Calculations on gaseous AlMe2(NH2) (name: amidodimethylaluminium) with ωB97M-V//ωB97X-D3(BJ) (remark: not checked against measurements; more diffuse functions might bind the anion more; the ion is at best metastable) yield an adiabatic electron affinity of -0.41 eV and an anion vertical detachment energy of 0.16 eV. With CCSD(T)//ωB97X-D3(BJ), we obtain for gaseous IrCl (name: iridium monochloride) (remark: not checked against measurements; includes a large, rough spin-orbit shift; a ground state's spin is unsure) an adiabatic electron affinity of 1.99 eV and an anion vertical detachment energy of 2.19 eV. Calculations on gaseous ZnH(OiPr) (name: hydrido(isopropoxo)zinc) with CCSD(T)//ωB97X-D3(BJ) (remark: not checked against measurements; the ion is at best metastable) yield an adiabatic electron affinity of -0.06 eV and an anion vertical detachment energy of 0.87 eV. Calculations on gaseous Rh(NH3) (name: amminerhodium) with CCSD(T)//ωB97X-D3(BJ) (remark: not checked against measurements; spin-contaminated; more diffuse functions might bind the anion more; the ion is at best metastable; a dipole-bound anion wouldn't show in this basis) yield an adiabatic electron affinity of 0.36 eV. With B2GP-PLYP-D3(BJ)//ωB97X-D3(BJ), we obtain for gaseous CH2=CMeCOOMe (name: methyl methacrylate) (remark: the ion is at best metastable) an adiabatic electron affinity of -0.19 eV. Calculations on gaseous Ge(NMe2) (name: (dimethylamido)germanium) with r²SCAN-D4//ωB97X-D3(BJ) (remark: not checked against measurements; a ground state's spin is unsure) yield an adiabatic electron affinity of 0.44 eV and an anion vertical detachment energy of 0.72 eV. With PBE0-D3(BJ)//ωB97X-D3(BJ), we obtain for gaseous Ru(OH)3 (name: trihydroxoruthenium) (remark: not checked against measurements; a ground state's spin is unsure) an adiabatic electron affinity of 1.25 eV and an anion vertical detachment energy of 1.34 eV. With B2GP-PLYP-D3(BJ)//ωB97X-D3(BJ), we obtain for gaseous Fe(CO)4(NCMe) (name: (acetonitrile)tetracarbonyliron) (remark: not checked against measurements; the double hybrid and the other functionals disagree; spin-contaminated) an adiabatic electron affinity (the anion is in loosely held pieces) of 0.06 eV. With ωB97M-V//ωB97X-D3(BJ), we obtain for gaseous Nb(SH)2 (name: bis(sulfanyl)niobium) (remark: not checked against measurements; a ground state's spin is unsure) an adiabatic electron affinity of 1.43 eV and an anion vertical detachment energy of 1.80 eV. With ωB97M-V//ωB97X-D3(BJ), we obtain for gaseous Ga(SiMe3) (name: (trimethylsilyl)gallium) (remark: not checked against measurements) an adiabatic electron affinity of 0.45 eV. Calculations on gaseous SeHEt (name: ethylhydridoselenium) with r²SCAN-D4//ωB97X-D3(BJ) (remark: not checked against measurements; the ion is at best metastable) yield an adiabatic electron affinity (the anion is in loosely held pieces) of -0.15 eV and an anion vertical detachment energy (the anion is in loosely held pieces) of 2.26 eV. Calculations on gaseous C4H3S (SMILES [c]1ccsc1) with ωB97M-V//ωB97X-D3(BJ) (remark: not checked against measurements) yield an adiabatic electron affinity of 1.56 eV. With B2GP-PLYP-D3(BJ)//ωB97X-D3(BJ), we obtain for gaseous CF3CH2 (name: 2,2,2-trifluoroethyl radical) an adiabatic electron affinity of 1.38 eV. Calculations on gaseous AlHCl2 (name: dichlorohydridoaluminium) with CCSD(T)//ωB97X-D3(BJ) (remark: not checked against measurements) yield an adiabatic electron affinity of 0.93 eV and an anion vertical detachment energy of 2.03 eV. Calculations on gaseous SeCl2 (name: selenium dichloride) with r²SCAN-D4//ωB97X-D3(BJ) (remark: this method's mean absolute error is over its lab check's limit) yield an adiabatic electron affinity of 2.59 eV. Calculations on gaseous GeF(NH2)3 (name: triaminofluorogermane) with B2GP-PLYP-D3(BJ)//ωB97X-D3(BJ) (remark: not checked against measurements; the ion is at best metastable) yield an adiabatic electron affinity of -0.51 eV and an anion vertical detachment energy of 1.63 eV. With B2GP-PLYP-D3(BJ)//ωB97X-D3(BJ), we obtain for gaseous InH3(NMe3) (name: trihydrido(trimethylamine)indium) (remark: not checked against measurements; the ion is at best metastable; a dipole-bound anion wouldn't show in this basis) an adiabatic electron affinity (the anion is in loosely held pieces) of -0.37 eV. With B2GP-PLYP-D3(BJ)//ωB97X-D3(BJ), we obtain for gaseous IrI4 (name: iridium tetraiodide) (remark: not checked against measurements; a ground state's spin is unsure) an adiabatic electron affinity of 3.54 eV. With B2GP-PLYP-D3(BJ)//ωB97X-D3(BJ), we obtain for gaseous CrH (name: chromium monohydride) (remark: not checked against measurements; a ground state's spin is unsure) an adiabatic electron affinity of 0.37 eV and an anion vertical detachment energy of 0.39 eV. With CCSD(T)//ωB97X-D3(BJ), we obtain for gaseous TeF2 (name: tellurium difluoride) an adiabatic electron affinity of 2.17 eV. Calculations on gaseous MnBr(CO)2 (name: bromodicarbonylmanganese) with CCSD(T)//ωB97X-D3(BJ) (remark: not checked against measurements; a ground state's spin is unsure) yield an adiabatic electron affinity of 1.78 eV and an anion vertical detachment energy of 2.19 eV. Calculations on gaseous SiH(NEt2) (name: (diethylamido)hydridosilicon) with PBE0-D3(BJ)//ωB97X-D3(BJ) (remark: not checked against measurements; more diffuse functions might bind the anion more) yield an adiabatic electron affinity of 0.20 eV and an anion vertical detachment energy of 0.25 eV. Calculations on gaseous C2F5I (name: pentafluoroiodoethane) with B2GP-PLYP-D3(BJ)//ωB97X-D3(BJ) (remark: not checked against measurements) yield an adiabatic electron affinity of 1.41 eV. Calculations on gaseous SeH (name: selenium monohydride) with CCSD(T)//ωB97X-D3(BJ) yield an adiabatic electron affinity of 2.13 eV. Calculations on gaseous YI(OH) (name: hydroxoiodoyttrium) with ωB97M-V//ωB97X-D3(BJ) (remark: not checked against measurements) yield an adiabatic electron affinity of 1.22 eV. With r²SCAN-D4//ωB97X-D3(BJ), we obtain for gaseous OF (name: oxygen monofluoride) (remark: this method's mean absolute error is over its lab check's limit) an adiabatic electron affinity of 2.01 eV. With PBE0-D3(BJ)//ωB97X-D3(BJ), we obtain for gaseous GaMe2(nBu) (name: butyldimethylgallium) (remark: not checked against measurements; the ion is at best metastable) an adiabatic electron affinity of -0.06 eV and an anion vertical detachment energy of 0.70 eV. Calculations on gaseous AlH3(thf) (name: trihydrido(tetrahydrofuran)aluminium) with B2GP-PLYP-D3(BJ)//ωB97X-D3(BJ) (remark: not checked against measurements; the ion is at best metastable; a dipole-bound anion wouldn't show in this basis) yield an adiabatic electron affinity (the anion is in loosely held pieces) of -0.55 eV. With ωB97M-V//ωB97X-D3(BJ), we obtain for gaseous Cr(O)H2 (name: dihydridooxochromium) (remark: not checked against measurements) an adiabatic electron affinity of 2.13 eV. Calculations on gaseous 1,2,4,5-C6H2F4 (name: 1,2,4,5-tetrafluorobenzene) with r²SCAN-D4//ωB97X-D3(BJ) (remark: this method's mean absolute error is over its lab check's limit; the ion is at best metastable) yield an adiabatic electron affinity of -0.12 eV. With ωB97M-V//ωB97X-D3(BJ), we obtain for gaseous HfCp2(OMe)2 (name: bis(cyclopentadienyl)dimethoxohafnium) (remark: not checked against measurements; more diffuse functions might bind the anion more; the ion is at best metastable) an adiabatic electron affinity of -0.43 eV and an anion vertical detachment energy of 0.11 eV. With B2GP-PLYP-D3(BJ)//ωB97X-D3(BJ), we obtain for gaseous IrCp(C2H4)2 (name: (cyclopentadienyl)bis(ethylene)iridium) (remark: not checked against measurements; the ion is at best metastable) an adiabatic electron affinity of -0.55 eV and an anion vertical detachment energy of 0.39 eV.